DFT results

nitrogen incorporated in place of oxygen in an amorphous oxide of In, Ga and Zn in the atomic ratio 4:1:1, charge +1, as N bonded to an O, with O bonded to In at 2.12 Å, In at 2.24 Å, In at 2.60 Å, and N bonded to In at 2.08 Å, In at 2.21 Å, In at 2.23 Å | r2SCAN meta-GGA (remark: a learned potential made the glass) | O-N bond length: 1.531 Å | highest harmonic wavenumber of the defect's atoms, with the host held: 761 cm-1 | Bader charge of that O: -0.88 e | Bader charge of that N: -0.85 e
substitutional N at the O site in amorphous InGaZnO4, charge +1, as N bonded to an O, with O bonded to Zn at 2.00 Å, In at 2.22 Å, and N bonded to Ga at 1.91 Å, Zn at 1.97 Å, In at 2.43 Å | r2SCAN meta-GGA (remark: a learned potential made the glass) | O-N bond length: 1.557 Å | highest harmonic wavenumber of the defect's atoms, with the host held: 690 cm-1 | Bader charge of that O: -0.89 e | Bader charge of that N: -0.89 e